Calculated properties

Compound  Symmetry  System  Method  Remark  Surface energy γ [J/m2]
Au$_{2}$Sn$_{3}$  R$\bar{3}$c  (10$\bar{1}$1) surface, film thickness 5.9 Å  r²SCAN+SOC  doubtful: it includes the strain energy of another functional's geometry  0.45
Nb$_{6}$Mn$_{7}$  R$\bar{3}$m  (10$\bar{1}$1) surface, film thickness 12.4 Å  PET-OMat-S (machine-learned potential)  -  2.68
Pt4CuGa  C2/m  (100) surface, 11.0 Å film  HSE06  doubtful: it includes the strain energy of another functional's geometry  1.78
HfZrAsP  R3m  (11$\bar{2}$0) surface, film thickness 7.3 Å  r²SCAN+rVV10  doubtful: it includes the strain energy of another functional's geometry  2.02
Mg$_{2}$Zn$_{3}$Se$_{4}$Te  R3m  (11$\bar{2}$0) surface, film thickness 4.1 Å  PBEsol  -  0.29
HgSe  Pmn21  (100) surface, 15.8 Å film  HSE06  -  -0.23
Al$_{3}$BN$_{2}$P$_{2}$  P3m1  (11$\bar{2}$0) surface, film thickness 8.2 Å  vdW-DF-cx  doubtful: it includes the strain energy of another functional's geometry  0.91
Ru$_{2}$Rh$_{3}$Pt$_{4}$  C2/m  (100) surface, film thickness 5.5 Å  r²SCAN+SOC  doubtful: it includes the strain energy of another functional's geometry  2.85
HfZrAuAg  P4mm  (110) surface, film thickness 12.2 Å  LDA  doubtful: it includes the strain energy of another functional's geometry  1.77
SrPd$_{2}$Bi  Pna2$_{1}$  (100) surface, film thickness 11.6 Å  PBEsol  -  0.75
GaNbO$_{4}$  I4$_{1}$md  (110) surface, film thickness 9.3 Å  vdW-DF3-opt2  doubtful: it includes the strain energy of another functional's geometry  1.03
Tl$_{4}$InI$_{5}$  Immm  (010) surface, film thickness 10.3 Å  PET-OMAD-S (machine-learned potential)  -  0.09
CaPd$_{4}$Ge$_{2}$  P4$_{2}$/mnm  (001) surface, film thickness 3.9 Å  r²SCAN  -  1.34
SrCu2As2  P4/nmm  (100) surface, 8.5 Å film  r²SCAN+SOC  doubtful: it includes the strain energy of another functional's geometry  0.80
Ti$_{2}$GaSi$_{3}$  Amm2  (010) surface, film thickness 5.3 Å  rMS-RPBEl  doubtful: it includes the strain energy of another functional's geometry  2.14
YCu$_{4}$  I4/mmm  (001) surface, film thickness 4.4 Å  HSE06  doubtful: it includes the strain energy of another functional's geometry  1.14
In2AlPSb2  I-4m2  (100) surface, 4.4 Å film  r²SCAN  -  0.47
V$_{2}$TiO$_{5}$  Cmcm  (010) surface, film thickness 9.6 Å  PBEsol  -  1.01
Heusler YAg$_{2}$In  -  (110) surface, film thickness 4.9 Å  r²SCAN  -  1.04
BaCuSi  P4/nmm  (100) surface, film thickness 8.3 Å  rVV10  doubtful: it includes the strain energy of another functional's geometry  0.77
Ge$_{6}$SiC  R3m  (11$\bar{2}$0) surface, film thickness 5.7 Å  HSE06  doubtful: it includes the strain energy of another functional's geometry  0.79
tetragonal YNbO$_{4}$  I4$_{1}$/a  (001) surface, film thickness 10.9 Å  LDA  doubtful: it includes the strain energy of another functional's geometry  1.14
ZrPtGe  P6$_{3}$mc  (11$\bar{2}$0) surface, film thickness 4.3 Å  SevenNet-0 (machine-learned potential)  -  1.47
Y5NiAu4  P4/mmm  (101) surface, 6.9 Å film  PBEsol  -  1.27